First-principles data

r2SCAN molecular dynamics predicts that the recoil ejection of Br from the surface of hydroxylated α-Al2O3(0001), with 15.3 bridging OH per nm², then modified (OH replaced by Br: 0.7 per nm²) (topmost Br, bonded to 1 surface Al atom, initial velocity along the outward normal, 1.37 nm² supercell, T = 0 K) (remark: not checked against measurements; it probably comes clear as an ion, and the cost of making it neutral is counted) has an estimated outward kinetic energy Ek retained by the bromine atom after ejection by a recoil of 5.596 eV of 0.12 eV. r2SCAN+rVV10 gives a top Pd atom (originally bonded to 4 Cl) carrying 1 H (the surface has 1 Cl fewer) on α-PdCl2(110) surface (simulation cell with a 1.55 nm² cross-section parallel to the surface) a Bader atomic charge of Pd of 0.60 e, a displacement of the Pd atom toward the vacuum of -0.05 Å, a shortest bond length between the Pd atom and the surface of 2.24 Å and a number of remaining Pd–surface bonds of 3. r2SCAN on HSE06 geometries gives the Ba–Ti complex (BaHf–TiHf) in baddeleyite-type HfO2 (charge -1, spin 1/2, about C1 symmetry, nucleus: Hf with 7 O at 2.04 to 2.20 Å, 2.15 Å from the atom with the most spin) (remark: this charge is never the stable one) a Voronoi atomic spin population ρ of -0.007 electrons. r2SCAN with semicore states gives an O atom (bonded to 2 Ga and 1 Zn at 1.89 to 1.98 Å) in amorphous indium gallium zinc oxide with an atomic ratio of In:Ga:Zn = 1:2:1 (quenched structure 8, no defects) (remark: such values missed their lab check; a learned potential made the glass) a ¹⁷O QCC (C_Q) of 4.09 MHz. HSE06 ΔSCF on r2SCAN+rVV10 geometries predicts that a C atom (in C8H24GeO2SbSi2; bonded to 3 H and O; one of 2 alike) of the adsorbed product of the step O-Ge(OMe)3* + Sb(SiMe3)3 → O-Ge(OMe)2(Sb(SiMe3)2)* + SiMe3(OMe) (earlier: Ge(OMe)4 binds at O-H and loses OMe as MeOH) on α-cristobalite SiO2(101) surface with 4.9 single silanol groups per nm² (areal coverage of 0.61 per square nanometer) (remark: its lab check passed, but had no case like this; the product may have lower forms; less sure, as electrons probably drifted into a level that the hole pulls down) has a C 1s BE (vs. E_vac of the adsorbate-free surface, one-point calibration to experiment) of 291.90 eV. r2SCAN+rVV10 predicts that a 3-atom Mg cluster on clean TiSi2(001) in the C54 structure (adsorption only, no surface reaction) (remark: this method missed its lab check; rests on an intact structure that is metastable against reacting with the surface; the thin slab distorts; the surface is metastable, as it has a lower form) has a heaped or upright minus flat-lying energy difference of 1.47 eV. LAK ΔSCF on r2SCAN geometries predicts that an O atom (neighbours Ga at 1.83 Å (which has 3 O), Ga at 1.90 Å (4 O), In at 2.15 Å (5 O); 3.0 Å from the defect) at an O vacancy holding one H (charge +1; as H on metal; the missing O was bonded to 3 Ga; nearest metals Ga at 1.9 Å, Ga at 2.2 Å, Ga at 2.5 Å, Ga at 3.4 Å and Ga at 3.4 Å) in a-InGaO (In:Ga = 1:5) (remark: not checked against measurements; a learned potential made the glass; includes a lasting rearrangement of the glass; without the cell's charged background, about 0.2 eV higher per unit of positive charge) has a XPS chemical shift ΔEb of the O 1s level relative to its mean in the defect-free film of -0.23 eV. transition-state theory with Eckart tunneling on PW6B95-D3(BJ)//ωB97X-D3(BJ) predicts that the gas-phase protolysis Si(CH3)3(N(CH3)2) + CH3C(O)OH → Si(CH3)3(OC(CH3)(O)) + HN(CH3)2 (remark: the same calculation in ωB97M-V missed its lab check on rates; overstated, as the saddle lies below the reactants) has a log₁₀ of the rate coefficient in cm³ molecule⁻¹ s⁻¹ at 100 °C in the high-pressure limit of -18.5, a log₁₀ of the rate coefficient in cm³ molecule⁻¹ s⁻¹ at 200 °C in the high-pressure limit of -18.0, a log₁₀ of the rate coefficient in cm³ molecule⁻¹ s⁻¹ at 300 °C in the high-pressure limit of -17.7 and a log₁₀ of the rate coefficient in cm³ molecule⁻¹ s⁻¹ at 400 °C in the high-pressure limit of -17.5. r²SCAN predicts that a Zn atom (bonded to 5 O; 3.24 Å from the defect) at an O vacancy (charge 0; the missing O was bonded to 2 In, 1 Ga and 1 Zn; nearest metals Zn at 1.5 Å, Ga at 1.6 Å, In at 2.7 Å, In at 2.7 Å and Zn at 3.2 Å) in amorphous indium gallium zinc oxide with an atomic ratio of In:Ga:Zn = 2:1:2 (remark: such values missed their lab check; a learned potential made the glass) has a nuclear quadrupole coupling constant C_Q of ⁶⁷Zn of -5.5 MHz and a quadrupolar asymmetry parameter ηQ of 0.81. r2SCAN with HSE06 band edges gives a substitutional Ru impurity at the In site (RuIn) in ordered In0.5Al0.5P (P-4m2, No. 115) (remark: such peaks were too low in GaN) a luminescence band maximum for radiative capture of an electron by the defect with charge +1 of 1.10 eV. DD-r2SCAN predicts that the Zn–Cr complex (Zn(Si)–Cr(i)) in diamond cubic Si (M_tot = 3 μ_B at q = +1, M_tot = 4 μ_B at q = 0) (remark: such values missed their lab check) has an E_rel (q = +1, from the q = 0 geometry) of 0.09 eV, an electron–phonon coupling strength (Huang–Rhys factor) in charge state +1, from the geometry of charge state 0 of 4.1, a ħω_eff, charge state q = +1, along the +1/0 configuration coordinate of 21 meV, an E_rel (q = 0, from the q = +1 geometry) of 0.09 eV, an electron–phonon coupling strength (Huang–Rhys factor) in charge state 0, from the geometry of charge state +1 of 4.0 and a ħω_eff, charge state q = 0, along the +1/0 configuration coordinate of 22 meV. LDA on r2SCAN+rVV10 geometries gives an M-phase (P21/c) HfO2 (-111) film with 6 layers of metal ions and vacuum on both sides (with 2 H2O taken up on each face, doped with 1 Al for Hf and 1 interstitial H per 44 Å² cell, dopants in the middle layers) (remark: not checked against measurements; sensitive to the arrangement of H) an abs. change in face-to-face E_vac offset (doped vs. undoped) of 0.22 eV.